Calculated properties

1. V4Fe3Co3Al2 (I4/mmm): GGA-PBEsol energy of mixing from V2Fe3Al and V2Co3Al in the P4/mmm structure 4.160 meV/atom, Poisson's ratio (Hill average) 0.314, longitudinal speed of sound in a polycrystal 6.847 km/s, transverse speed of sound in a polycrystal 3.565 km/s, elastic Debye temperature 527.1 K